Simulation summary

PtNi (space group R-3m, #166) was studied in DFT-PBEsol, where its electron phonon coupling lambda (carriers by spin, minority) equals 0.45 and its transport electron phonon coupling (carriers by spin, minority) equals 0.49. Within HSE06 + SOC, holes in Ag2Y2TeSe3 (space group Cm, #8) is found to have a Seebeck coefficient at 300 K (doping 1e+18 per cm³) of 381 μV/K, a Seebeck coefficient at 300 K (doping 1e+19 per cm³) of 194 μV/K and a Seebeck coefficient at 300 K (doping 1e+20 per cm³) of 63 μV/K. Within DFT-r2SCAN, BaZrGe2O7 (space group C2) (at 300 K) is found to have a cubic forces at classical thermal displacements percent of harmonic of 15, a four phonon percent of heat carrying phonons scattering of 7 and a tunnelling percent of conductivity of 7. Within r2SCAN+rVV10, MgRb2Te2 (space group Ibam, #72) (evaluated at temperature T = 300 K) is found to have a lattice thermal conductivity of 0.79 W/(m K), an isotopically pure lattice thermal conductivity of 0.80 W/(m K), a lattice thermal conductivity in 100 nm grains of 0.64 W/(m K), a lattice thermal diffusivity of 0.79 mm²/s, an isochoric heat capacity of 1.00 MJ/(m³ K) and a heat capacity weighted anharmonic linewidth percent of frequency of 3.0. Within r2SCAN+rVV10, RhTb6Br10 (space group P-1, #2) (remark: 4f levels left out) is found to have a calculated least direct gap of 0.17 eV. Within r2SCAN+U, CoP2O6 (cobalt metaphosphate) (space group C2/c, #15) (remark: without LO-TO splitting) is found to have a top optical phonon of 1331 cm⁻¹. Within DFT-r2SCAN, Ca2Pb (dicalcium plumbide) (space group Pnma, #62) (evaluated at temperature T = 300 K) is found to have a cubic forces at classical thermal displacements percent of harmonic of 19, a four phonon percent of heat carrying phonons scattering of 7 and a tunnelling percent of conductivity of 8. Within r2SCAN+rVV10 and r2SCAN, InSbS (space group Cm, #8) is found to have an electron Frohlich coupling of 0.398, an electron polaron binding of 9.9 meV, an electron polaron mass of 0.24 m_e, a hole Frohlich coupling of 0.689, a hole polaron binding of 17 meV and a hole polaron mass of 0.60 m_e. Within DFT-r2SCAN, V3Se4 (space group C2/m, #12) is found to have a highest mode slope of 5.4 cm-1/GPa, a highest mode Gruneisen parameter of 1.34, a least Gruneisen parameter of modes from 50 cm-1 of 0.6 and a bulk modulus of 71 GPa. Within r2SCAN+rVV10 and r2SCAN, Pt2CsSe3 (space group R-3m, #166) is found to have a strongest Raman line of 210 cm-1, a strongest Raman line percent of area of 42, a strongest Raman line efficiency of 5600 ×10⁻⁹ per cm per sr, a total Raman efficiency of 13000 ×10⁻⁹ per cm per sr and a mean electronic permittivity of 8.37. Within DFT-r2SCAN, TaInO3 (space group C2/m, #12) is found to have a strongest Raman line of 746 cm-1, a strongest Raman line percent of area of 20, a strongest Raman line efficiency of 570 ×10⁻⁹ per cm per sr, a total Raman efficiency of 2800 ×10⁻⁹ per cm per sr and a mean electronic permittivity of 5.39. WTi2O6 (space group C2/m, #12) was studied in r2SCAN+U, where its isochoric specific heat at 298 K equals 0.448 J/(g K).